Calculated properties

Calculations on MgCdSe₂(112) surface (space group P4̄m2) (outermost layer MgCdSe₂, subsurface MgCdSe₂) with r²SCAN+rVV10 yield a calculated band gap at the surface of 2.04 eV. Calculations on cesium europium bromide(001) surface (space group Pnma) (outermost layer 2 Br, subsurface Br) with r²SCAN+rVV10 yield a calculated band gap at the surface of 1.34 eV. Calculations on the (010) surface of Li2FeBr4 (space group Cmmm) (ending in half a plane of FeBr2 over Br) with r²SCAN+U yield a calculated band gap at the surface of 3.05 eV. Calculations on GdFeO3-type BiRhO₃(010) surface (outermost layer half a plane of BiO, subsurface O) with DFT (r2SCAN) yield a calculated band gap at the surface of 0.10 eV. With DFT (r2SCAN), we obtain for Ag₃SbF₁₂(11̄0) surface (space group P1̄) (outermost layer F, subsurface F and F) a calculated band gap at the surface of 0.00 eV. With DFT (r2SCAN), we obtain for Cu₂UO₂(PO₄)₂(201̄) surface (space group C2/m) (outermost layer O, subsurface P, 2 O and O) a calculated band gap at the surface of 0.52 eV. With DFT (r2SCAN), we obtain for the (10-11) surface of alpha-B (space group R-3m) (ending in B over B and 2 B) a calculated band gap at the surface of 0.00 eV. Calculations on C₂₆H₂₈CdN₄O₈(1̄11) surface (space group P1̄) (outermost layer H, subsurface H (out of C₃H), C, HO (out of H₂O₂N), H (out of CH₃), CH₂ (out of CH₃), H, HO, HON (out of H₂O₂N), CH, H, CH₂, 3 C (out of C₃H), N, C₃H and 3 C) with r²SCAN+rVV10 yield a calculated band gap at the surface of 2.93 eV.